According to B3LYP-D4/C-PCM with 12 explicit outer waters, [Ge(H3SiO4)(OH)3] in water (tetrahedral, singlet, ligand bound by 1 O, protonated at O ×3; ligand, in any protonation state: silicate) has an average Ge–O(ligand) bond length of 1.765 Å, an average Ge–O(hydroxide) bond length of 1.771 Å, a number of solute–outer water hydrogen bonds with the solute as donor of 6 and a number of H-bonds accepted by the solute from the outer waters of 5. According to B3LYP-D4/C-PCM with 12 explicit outer waters, aqueous [Ge(HO2)2(OH)4]²⁻ (octahedral, singlet, ligand bound by 2 O, protonated at O ×2; ligand, in any protonation state: peroxide) has an average Ge–O(ligand) bond length of 2.008 Å, an average Ge–O(hydroxide) bond length of 1.883 Å, a number of solute–outer water hydrogen bonds with the solute as donor of 3 and a number of H-bonds accepted by the solute from the outer waters of 11.